compound  system  functional  remark  adsorption energy E_ads of the reactant (negative = exothermic) [eV]  final-state energy referenced to the separated reactants [eV]
clean Si(111)-2×2 with adatoms  reaction BCl3(g) → BCl2* + Cl* (dissociative adsorption; BCl2 goes to the Si rest atom and Cl to the Si adatom) at an adatom and the nearest rest atom (bare Si and bare Si), 1.54 nm² supercell  rev-vdW-DF2//r2SCAN+rVV10  not checked against measurements  -1.40  -1.95